| crystal | symmetry | system | theory | remark | result |
|---|---|---|---|---|---|
| HF-dosed hydroxylated m-ZrO<sub>2</sub>(001), 7.5 bridging OH/nm² before dosing and 5.6 HF/nm² adsorbed | - | reaction HF(g) → HF(surface, split or whole), 1.07 nm² supercell | r2SCAN+rVV10 | not checked against measurements; a lower structure may exist; a rebuilt layer, which a real surface needn't reach | integral reaction energy at this coverage, averaged from zero coverage -1.57 eV; ΔE<sub>r</sub> averaged over the coverage interval starting at 3.7 nm⁻² and ending at this coverage -1.61 eV |
| an O vacancy near the interface of GeO2 on Ge(001) (model 2) | - | 1.5 Å into the Ge from interface 1, total charge +1, reaction: Ge-H-Ge → Ge-Ge + H on a nearby anion | r2SCAN + harmonic transition-state theory | one path at one site in one model; the products have a lower arrangement; only H's modes are counted; no tunnelling; not checked against measurements | k<sub>r</sub>,H/k<sub>r</sub>,D at 125 °C 5.0; k<sub>r</sub>,H/k<sub>r</sub>,D at 400 °C 2.7 |
| α-SiO<sub>2</sub> (cristobalite) (101) functionalized with 4.9 OCH<sub>3</sub> groups per nm² | - | etch step (*O)3Si(OCH3) + HCl(g) → (*O)2SiCl(OCH3) + *OH (HCl breaking the Si-O back bond), cell area 1.63 nm² | HSE06-D3(BJ)//r2SCAN+rVV10 with a CCSD(T) cluster correction | not checked against measurements | energy change on adsorption of the intact reactant (negative if bound) -0.31 eV; product energy minus the sum of the isolated reactant energies 1.25 eV |
| hydroxyl-covered α-Al<sub>2</sub>O<sub>3</sub>(0001) surface bearing 15.3 bridging OH groups nm⁻² | - | reaction O-H* + (O)2BCl* → (O)3B* + HCl (later ligand exchange; following O-H* + BCl3 → O-BCl2* + HCl and then O-H* + O-BCl2* → (O)2BCl* + HCl; the grafted B is bonded to two O and one OH of the surface), 1.37 nm² supercell | rev-vdW-DF2//r2SCAN+rVV10 | not checked against measurements | E<sub>rxn</sub> to fully separated products 0.28 eV; surface reaction energy excluding product desorption -0.21 eV; desorption energy E<sub>des</sub> (gaseous product) 0.49 eV |
| bare monoclinic HfO2(-111) | - | band of the symmetric C-H stretch of CH3 bonded to Si (the lower in wavenumber of 2 such; one mode per cell) at the reacting site after the step SiMe2(NMe2)2 → SiMe2(NMe2)* + NMe2*, 1.3 nm² cell | PBEsol | not checked against measurements; the product may have lower forms | out-of-plane IR intensity per cell 60 km/mol |
| sinoite (Si<sub>2</sub>N<sub>2</sub>O) | - | nearest-neighbor Al<sub>Si</sub>–O<sub>N</sub> pair, charge 0, atom: O with 2 Si at 1.72 to 1.73 Å and 1 Al at 1.88 Å, part of the defect | r²SCAN | - | ground-state q<sub>Bader</sub>(O) -1.68 e; change in O Bader charge relative to the perfect crystal -0.04 e |
| isolated Ni adatom on Cu(100) under 3% biaxial compressive strain | - | - | transition-state theory on PBEsol with r2SCAN+rVV10's prefactor | not checked against measurements | hop frequency per pathway in the easiest direction at 25 °C 0.48 s⁻¹; hop frequency per pathway in the easiest direction at 100 °C 180 s⁻¹; hop frequency per pathway in the easiest direction at 250 °C 160000 s⁻¹; hop frequency per pathway in the easiest direction at 400 °C 6.9e+06 s⁻¹ |
| beta-Ga<sub>2</sub>O<sub>3</sub> | - | nearest-neighbor Li<sub>Ga</sub>–N<sub>O</sub> pair, charge +2, spin 1/2, on the Ga site with 4 O at a mean 1.84 Å and the O site with 3 Ga at a mean 1.87 Å, about C1 symmetry, nucleus: O with 4 Ga at 1.88 to 2.10 Å, 3.63 Å from the atom with the most spin | r2SCAN on HSE06 geometries | in a test radical the isotropic part was over 25% off the all-electron value | a<sub>iso</sub>(¹⁷O) -8.12 MHz; uniaxial hyperfine constant b of the oxygen-17 nucleus (A∥ = a + 2b) -1.34 MHz |
| Mo(PhMe)2/H<sub>2</sub>O thermal ALD process for Mo on Mo(110) | - | doses: 10 Pa for 2 s then 100 Pa for 10 s, with 5 s purges | a mean-field microkinetic model on r2SCAN+rVV10//rev-vdW-DF2 (worse than guessing on published processes) | this model missed its lab check; the model has no sink for the precursor's carbon, so any that stays limits growth; saturation is unsure, as dense layers rebuild the surface; no growth of Mo, with solid MoC favoured; that may be false, as this functional puts deposition too far uphill | net growth per cycle (GPC) of Mo at 300 °C 0.0063 atoms/nm² |
| reaction Cu(P(CH3)3)(Cp)* → Cu(cyclo[CCHCHCHCH])(P(CH3)3)* + H* on Al-terminated θ-CuAl2(001) precovered with 21.9 Cu per nm² | - | supercell area of 1.83 nm² | harmonic transition-state theory on rev-vdW-DF2 | this method missed its lab check on clean surfaces' barriers; the layer has a lower arrangement that the search missed; the surface itself rearranges; the layer is metastable; may be too fast, as any rise to the separated fragments isn't counted | log10 of the probability of reaction per surface impingement from the gas at 300 °C 0.0 |
| Si<sub>0.5</sub>Ge<sub>0.5</sub>(100) bearing OH at every dimer Si and H at every dimer Ge, on alternate sides of the dimer row | - | reaction O-H* + Si2Cl6 → O-Si(SiCl3)Cl2* + HCl (first ligand exchange; SiCl3 = trichlorosilyl), 1.22 nm² supercell | RPBE//r2SCAN+rVV10 | r2SCAN+rVV10 missed its lab check on barriers; one random arrangement of the alloy | forward barrier, highest climb from a minimum to a saddle point 0.91 eV; ΔE<sub>TS</sub> with reactants at infinite separation as reference 1.51 eV; activation energy of the reverse step, largest rise from a minimum to a saddle 1.06 eV; overall barrier height, largest energy difference between any state and a later, higher one, counting desorption 1.51 eV |
| O on C's site with added H near the interface of nitrided SiO2 on the polar faces of 4H-SiC | - | 6.8 Å into the 4H-SiC from interface 1 (4H-SiC Si face (0001), SiO<sub>2</sub> nitrided) | r²SCAN | one site in one model; the passivant doesn't stay bonded at the defect; not checked against measurements | hydrogen binding energy (positive when bound, relative to the free atom) for a charge-conserving reaction at q = +1 2.26 eV; hydrogen binding energy (positive when bound, relative to the free atom) for a charge-conserving reaction at q = 0 1.73 eV; energy released on capture of an isolated hydrogen atom from vacuum (E<sub>F</sub> − E<sub>V</sub> = 0 in 4H-SiC) 0.71 eV; E<sub>b</sub> vs. free H atom (E<sub>F</sub> = E<sub>v</sub> + E<sub>g</sub>/2 in 4H-SiC, > 0 if bound) 2.01 eV; energy cost of removing the bound H as a free atom with E<sub>F</sub> at the conduction band edge of 4H-SiC 1.73 eV |
| stack of HfO<sub>2</sub> (monoclinic, (010) orientation) between TiN(001) electrodes with its oxygen content raised by 3.7 atoms/nm² | - | added N atom (bonded to 1 Ti at 1.84 Å and 3 Hf at 2.18 to 2.63 Å; 2.1 Å into the monoclinic HfO2(010) from the electrode's outer plane) at N on O's site (2.1 Å into the monoclinic HfO2(010) from the electrode's outer plane) in a stack | r²SCAN | one small model of the interface | Bader partial charge q of nitrogen (ground state) -1.63 e; electron accumulation on the atom upon its core ionization, counted over bands within approx. 1 eV of the Fermi level 0.00 |
| 1T-HfS2 | P-3m1 | Au on Hf's site | r2SCAN+rVV10 | - | d<sub>min</sub>(Au–S), q = -3 2.31 Å; off-center displacement of Au (charge state -3) 1.45 Å |
| antipolar orthorhombic (Pbca) HfO2 with La on 6.25% of the cation sites, compensating vacancies on 1.56% of the O sites and uncompensated vacancies on 3.12% of the O sites | - | stress-free, one quasi-random Hf30La2O61 cell | r2SCAN+rVV10 | - | V/N<sub>cation</sub> 33.32 Å3 |
| wurtzite AlN | P63mc | Sc on Al's site next to a vacancy of Al, in its lowest form at each charge | DD-r2SCAN | not checked against measurements | lowest eigenvalue of the elastic dipole tensor in charge state -3, with the Fermi level at the VBM (positive for lattice expansion) -14.7 eV; elastic dipole P<sub>mid</sub> (intermediate eigenvalue, positive for outward expansion of the crystal), charge -3, E<sub>F</sub> = VBM 34.5 eV; maximum principal elastic dipole, charge -3, E<sub>F</sub> − E<sub>VBM</sub> = 0 (positive for expansion) 37.1 eV |